Simulation summary

SrTh₃Ni₄ in Pmmn
functional: r²SCAN+rVV10
energy of formation: -0.27 eV/atom

Mo₆SbS₈ in R3̄
functional: r2SCAN meta-GGA
calculated band gap: 0.00 eV

beryllium molybdate in I4̄
functional: r2SCAN meta-GGA
hole self-trapping energy: 0.51 eV
depth of the self-trapped hole's level: 1.08 eV

Lu₃Pt in Pnma
functional: r2SCAN meta-GGA
density: 11.83 g/cm³
energy above competing phases: 17 meV/atom
cohesive energy: 5.44 eV/atom
states at Fermi level: 0.95 per eV per atom

AlB2-type MgB2 in P6/mmm, (0001) surface
functional: DFT (PBE)
surface energy: 1.92 J/m2

WReSiB in Cmcm
functional: r2SCAN meta-GGA
density: 14.33 g/cm³
energy above competing phases: 18 meV/atom
cohesive energy: 6.94 eV/atom
states at Fermi level: 0.32 per eV per atom

LaIr in P4/mmm
functional: r²SCAN+rVV10
net moment: 0.00 μB/atom

KPtGe3 in I4mm, (001) surface
functional: r²SCAN+rVV10
surface energy: 0.79 J/m2